DFT results

Within r2SCAN+rVV10, a rhombohedral Ni$_3$Se$_2$(10-11)/cubic Fe$_3$O$_4$(100) stack is found to have a work of separation W$_{sep}$ of 1.24 J m-2, a shortest distance across the interface of 2.48 angstrom and a work function of Ni$_3$Se$_2$ minus that of Fe$_3$O$_4$ of 0.807 eV.